monoclinic Na2BeB2O5 (space group C2/c) by r²SCAN -> high-frequency dielectric constant ε_∞ (r2SCAN) 2.43
MgHgSi2P4 (space group I-4) by TASK -> calculated TASK lowest direct band gap minus fundamental band gap 0.04 eV